Computed values

Compound & Symmetry & Method & Result \\
\hline
CuNiMn$_6$O$_{12}$ & P1 & DFT (r2SCAN) & formation energy -1.84 eV/atom \\
WReB$_4$ & P$\bar{6}$m2 & DFT (PBE) & shear elastic modulus 255.4 GPa; Young's modulus E 607 GPa \\
La3TiSb5 & P63/mcm & DFT (r2SCAN) & formation energy -1.17 eV/atom \\
lithium barium phosphate & I$\bar{4}$ & DFT (r2SCAN) & total magnetic moment per atom 0.00 μB per atom \\
Cs2HgO2 & I4/mmm & hybrid DFT (HSE06) & calculated VBM–CBM gap 3.51 eV \\
La$_2$(CO$_3$)$_3$ & Amm2 & DFT (PBE) & cell volume per atom 15.8 Å³/atom \\
KScSe$_2$ & R$\bar{3}$m & DFT (PBE) & crystallographic density D$_x$ 3.79 g/cc; cohesive energy per atom 4.18 eV/atom \\
W6FeP2 & P-4m2 & DFT (r2SCAN) & max. atomic moment 1.39 μ_B; magnetization 0.00 T; abs(P(E$_F$)) 0.0 %; ferromagnetic stabilization energy relative to the lowest competing magnetic order -3 meV per magnetic atom \\
HfOS & P4/nmm & DFT (PBE) & cell volume per atom 13.7 Å³/atom \\
IrSb3 & Im-3 & DFT (r2SCAN) & calculated VBM–CBM gap 0.36 eV \\
RbReNCl5 & I4/mmm & r2SCAN+rVV10 & formation energy -1.17 eV/atom \\
IrBrCl$_2$ & C2/m & hybrid DFT (HSE06) & calculated VBM–CBM gap 2.96 eV \\